We ran DFT-PBEsol on InAl3S4 in Pm and found that its hole mass (harmonic mean over directions) is 0.616 m_e, its shear modulus (Hill average) is 20.41 GPa, its Young's modulus (Hill average) is 48.90 GPa, its highest zone-centre vibration of the computed cell is 468.9 cm⁻¹, its Poisson's ratio (Hill average) is 0.198 and its longitudinal speed of sound in a polycrystal is 4.115 km/s.
We ran DFT-r2SCAN on a beryllium-for-lithium substitution in AlPdZrLi in F-43m (sublattice concentration 1/8) and found that its lattice constant a is 6.332 Å, its mean distance from the doped site to its 8 nearest neighbours is 2.686 Å and its change in volume per atom is -0.326 %.